DFT (r2SCAN) predicts that the point defect Li_Mg in Ge3 Ir4 Mg1 Sr2 (P-4m2, no. 115) (1 out of 4) has a lattice parameter a of 4.225 Å, a c-axis lattice parameter of 10.54 Å, a mean distance between the dopant and its 4 nearest neighbours of 2.538 Å and a relative change in volume per atom of -0.746 %. r2SCAN+D3(BJ) predicts that Mo3 Se7 Te1 Ti1 (P1, no. 1) has a lattice parameter a of 3.363 Å, a lattice parameter b of 5.860 Å and a c-axis lattice parameter of 13.45 Å. DFT (r2SCAN) predicts that the point defect Si_Bi in tetragonal zircon bismuth vanadate (1 out of 6) has a lattice parameter a of 7.340 Å, a c-axis lattice parameter of 6.339 Å and a relative change in volume per atom of -1.367 %. DFT (r2SCAN) predicts that the point defect Ag_Cu in As2 Cu4 Sr1 (P4_2/mnm, no. 136) (1 out of 16) has a lattice parameter a of 7.666 Å, a c-axis lattice parameter of 3.955 Å, a mean distance between the dopant and its 9 nearest neighbours of 2.752 Å and a relative change in volume per atom of 1.692 %. DFT (r2SCAN) gives the point defect Co_Ni in rhombohedral La2MnNiO6 (1 out of 4) a lattice parameter a of 5.510 Å, a c-axis lattice parameter of 13.19 Å, a mean distance between the dopant and its 6 nearest neighbours of 2.017 Å and a relative change in volume per atom of 0.164 %. DFT (r2SCAN) gives the point defect Sr_La (next to 8 La, 2 Ru and 2 Sn) in La4 Ru1 Sn1 (C2/c, no. 15) (1 out of 16) (remark: doubtful: the cells may differ in a second way, such as a distortion that only some of them made, so their differences needn't come from the stated change) a lattice parameter a of 9.155 Å, a lattice parameter b of 14.58 Å, a c-axis lattice parameter of 6.423 Å and a relative change in volume per atom of 1.326 %. DFT (r2SCAN) gives the point defect Al_Zn in Mg3 Pt3 Zn2 (P6_3/mcm, no. 193) (1 out of 8) a lattice parameter a of 7.679 Å, a c-axis lattice parameter of 5.136 Å, a mean distance between the dopant and its 8 nearest neighbours of 2.633 Å and a relative change in volume per atom of 0.070 %. DFT (r2SCAN) gives the point defect F_O (site 3 of 4) in Cd1 K2 O7 P2 (C2/c, no. 15) (1 out of 14) a lattice parameter a of 9.851 Å, a lattice parameter b of 5.733 Å, a c-axis lattice parameter of 13.28 Å, an average distance from the dopant site to its nearest neighbor of 1.591 Å and a relative change in volume per atom of 7.360 %.